DFT results

Task: estimate the DFT-HSE06 result for Al<sub>3</sub>PtSr (space group I4mm).
Answer: cell volume per atom 20.8 A^3/atom

Q: What does DFT-r2SCAN give for Li2InAlSeS3 (space group P1)?
A: The cell volume per atom is 22.1 A^3/atom.

Q: What does DFT-r2SCAN give for AuMgBi (space group R-3m)?
A: The cell volume per atom is 25.0 A^3/atom.

Task: estimate the DFT-PBEsol result for PbSnBa<sub>2</sub>O<sub>6</sub> (space group C2/m).
Answer: cell volume per atom 14.8 A^3/atom

Q: What does DFT-PBEsol give for K2CdSnS4 (space group I-4)?
A: The cell volume per atom is 28.2 A^3/atom.

Task: estimate the DFT-PBEsol result for GaSn (space group P-6m2).
Answer: cell volume per atom 22.7 A^3/atom

Task: estimate the DFT-r2SCAN result for Ag<sub>2</sub>CuC<sub>3</sub>N<sub>3</sub>S<sub>3</sub> (space group Cm) (biaxially strained by +2.4% in the (001) plane).
Answer: cell volume per atom 21.3 A^3/atom

Task: estimate the DFT-HSE06 result for PbGe4C (space group P3m1).
Answer: cell volume per atom 20.4 A^3/atom